MnHfB<sub>4</sub> (Pbam, orthorhombic) was studied in r2SCAN, where its n(Hf 5d) per atom summed over filled states equals 2.9, its mean energy of the filled hafnium 5d states measured from the Fermi level equals -4.55 eV, its n(Mn 3d) per atom summed over filled states equals 5.8, its mean energy of the filled manganese 3d states measured from the Fermi level equals -2.70 eV, its n(B 2p) per atom summed over filled states equals 2.6 and its mean energy of the filled boron 2p states measured from the Fermi level equals -5.65 eV.

Ga<sub>2</sub>Ir<sub>2</sub>FeTi<sub>2</sub>Mg (P-4m2, tetragonal) was studied in r2SCAN, where its n(Ti 3d) per atom summed over filled states equals 3.0, its mean energy of the filled titanium 3d states measured from the Fermi level equals -2.24 eV, its n(Fe 3d) per atom summed over filled states equals 6.8, its mean energy of the filled iron 3d states measured from the Fermi level equals -2.28 eV, its n(Ir 5d) per atom summed over filled states equals 8.1 and its mean energy of the filled iridium 5d states measured from the Fermi level equals -3.28 eV.